Q: What does GGA-PBEsol give for FeNi6Ge in P4/mmm (+0.8% uniaxial strain along [001])?
A: The average DOS within approximately ±0.2 eV of the Fermi level is 0.753 states/eV per atom, the spin polarisation in the vicinity of the Fermi level is -39.84 %, the maximum local spin moment is 2.878 μ_B, the magnetocrystalline anisotropy energy (positive for an easy axis) is 0.011 meV per atom, the Ku is 0.156 MJ/m³ and the orbital magnetic moment of the most magnetic element is 0.051 μ_B.